compound  space group  system  functional  remark  result
titanium silicide (Ti5Si3)  P6_3/mcm, hexagonal  interstitial zinc (Zn_{i})  r2SCAN  not checked against measurements  solution energy of Zn relative to bulk Zn 1.30 eV
tetragonal (P42/nmc) Hf0.5Zr0.5O2 with Sc on 6.25% of the cation sites and F on 3.12% of the anion sites  -  stress-free, one quasi-random Hf15Zr15Sc2O62F2 cell  r2SCAN  the same calculation in r2SCAN+rVV10 missed its lab check; the cell is held, and may deform if free  one third of the trace of the static dielectric tensor at fixed strain 67.4; smallest principal value of ε_r^S (static) 18.6; middle principal static relative permittivity at fixed strain 71.2; highest principal static relative permittivity at constant strain 112.6
TiN (100), bare  -  reaction MeSH → SMe* + H* (by S-H scission, on the surface's metal atoms; MeSH = methanethiol), 1.16 nm² cell, gas at 10 Pa  transition-state theory on rev-vdW-DF2//r2SCAN+rVV10  this method missed its lab check on sticking probabilities; a structure isn't fully relaxed; assumes that the H is carried off  log10 of the site-normalised net rate (s⁻¹) at 150 °C, parallel reactions not considered 2.3; log10 of the site-normalised net rate (s⁻¹) at 250 °C, parallel reactions not considered 1.9; log10 of the site-normalised net rate (s⁻¹) at 350 °C, parallel reactions not considered 1.8; log10 of the site-normalised net rate (s⁻¹) at 450 °C, parallel reactions not considered 1.6
bare Ir(111)  -  surface Ir atom (bonded to 9 Ir, and to Cl of the adsorbate; level with the adsorbate-free surface's top heavy atom; one of 4 alike) beside reacted GaCl3 (split into Cl2Ga (on Ir) and Cl (on Ir)), coverage 0.98 per nm²  r2SCAN+rVV10  other products may be lower  shortest Ir–Ir bond 2.63 Å; maximum bond distance r_max(Ir–Ir) 2.80 Å; d(Ir–Cl_ads) 2.49 Å
second intermediate in the aqueous cleavage of the Si-Sb bond of SiH2(OH)-SbH2 (a cluster model of antimony-doped silicon) by OH⁻  -  3 further explicit waters, etchant at 1 mol/L, associative path; at this point: with the bond broken and a new group on the center  ωB97M-V/SMD//B3LYP-D4  -  intrinsic atomic orbital (IAO) charge on the Si center 1.37 e; intrinsic atomic orbital (IAO) charge of the departing antimony -0.53 e
W  Pm-3n  interstitial H, under 1 bar of H2, if no compound forms  r2SCAN+rVV10 on rescaled r2SCAN geometries  -  log10 of the hydrogen solubility (atoms per host atom) at 100 °C -10.5; log10 of the hydrogen solubility (atoms per host atom) at 400 °C -7.3; log10 of the hydrogen solubility (atoms per host atom) at 800 °C -5.7
gas-phase dissociation Rh(acac)(C2H4)2⁻ → Rh(C2H4)2 + acac⁻  -  acac: acetylacetonato  ωB97M-V//ωB97X-D3(BJ)  not checked against measurements  E_diss at 0 K 1.26 eV
hydrogen transfer from adsorbed CH3N to the Si-terminated HfSi(210) surface (b < c < a setting) to form adsorbed CH2N  -  -  r2SCAN+rVV10//rev-vdW-DF2  not checked against measurements  energy of reaction with all species adsorbed separately 0.62 eV